[DFT-PBEsol] Al1 Co3(1 1 0) surface in Fm-3m, 7.9 Å film: mean nearest-neighbour distance = 2.366 Å, film thickness t from the outermost nuclear positions = 6.258 Å, minimum interatomic distance = 2.336 Å
[DFT-r2SCAN] Pt4Ni5 in I4/mmm, (100) surface, 3.9 Å film: mean nearest-neighbour distance = 2.413 Å, film thickness t from the outermost nuclear positions = 2.612 Å, minimum interatomic distance = 2.261 Å